DFT results

* Al1 Ga1 In2 P2 Sb2 (space group Pm, No. 6): r²SCAN electron band mass 0.07 m₀
* MoCu2 (space group I4/mmm): GGA-PBEsol elastic stiffness constant C13 179.2 GPa, elastic stiffness constant C33 234.7 GPa, elastic stiffness constant C44 128.7 GPa, ν_VRH 0.342, polycrystalline P-wave velocity 5.563 km/s, aggregate shear-wave velocity V_S 2.728 km/s
* Ag1 Al1 Pd1 Zr1 (space group F-43m, No. 216): r2SCAN+SOC ΔE_f -0.52 eV per atom
* Cd1 Li1 Rb1 S2 (space group I-4m2, No. 119): GGA-PBEsol elastic stiffness constant C13 13.48 GPa, elastic stiffness constant C33 43.12 GPa, elastic stiffness constant C44 8.24 GPa, ν_VRH 0.276, polycrystalline P-wave velocity 3.491 km/s, aggregate shear-wave velocity V_S 1.941 km/s
* Al1 Ga1 O8 Sb2 (space group P2, No. 3): r²SCAN (remark: without LO-TO splitting) highest phonon wavenumber at q = 0 (without LO–TO splitting) 794 1/cm
* Au3 Nb3 V1 (space group P-6m2, No. 187): WC (remark: not the ground state) DOS near E_F (about ±0.4 eV) 1.052 states/eV per atom, spin polarization near E_F 6.56 %, maximum local spin moment 1.753 μ_B
* Ni1 P1 Sr1 (space group P-6m2, No. 187): r²SCAN ΔE_f -0.95 eV per atom
* SnPbGe3Si3 (space group Pm): GAM atomic volume 26.4 Å^3/atom